Calculated properties

A15 Nb3Os (Pm-3n), r2SCAN structure | r²SCAN + Boltzmann transport with a constant mean free path (remark: not checked against measurements) | transverse orbital magnetoresistance Δρ/ρ (averaged over three axes, with field times mean free path at 100 T nm): 1.4 % | transverse orbital magnetoresistance Δρ/ρ (averaged over three axes, with field times mean free path at 1000 T nm): 49 % | longitudinal orbital magnetoresistance Δρ/ρ (averaged over three axes, with field times mean free path at 100 T nm): 0.74 % | longitudinal orbital magnetoresistance Δρ/ρ (averaged over three axes, with field times mean free path at 1000 T nm): 16 %
gaseous Sn(OMe)2⁺, doublet, rearranged, cation of: dimethoxotin | ωB97X-D3(BJ) | shortest Sn-O distance: 1.948 Å
Cl + Cs system (two neutral atoms in free space), in the lowest electronic state located | scalar-relativistic r²SCAN | energy of the next electron configuration found above the lowest (0.35 Å apart): 0.88 eV | energy of the next electron configuration found above the lowest (0.45 Å apart): 0.40 eV | energy of the next electron configuration found above the lowest (0.5 Å apart): 0.72 eV | energy of the next electron configuration found above the lowest (0.8 Å apart): 0.22 eV | energy of the next electron configuration found above the lowest (0.9 Å apart): 0.77 eV | energy of the next electron configuration found above the lowest (1 Å apart): 0.66 eV
β-Si3N4(0001) with 6.0 NH2 and 6.0 NH per nm², O atom (bonded to C and Hf; accepting an H bond from N; one of 4 alike) of intact adsorbed Hf(OiPr)4, coverage 0.67 per nm² | r²SCAN on r²SCAN+rVV10 geometries | Bader charge of O (ground state): -1.24 e | Bader charge of O (with the core hole, counting its charge): -0.72 e | adsorbate's gain of Bader electrons with the core hole (which overstates the charge transfer): 0.08 | range of the initial-state O 1s shifts over the like atoms (highest less lowest): 0.20 eV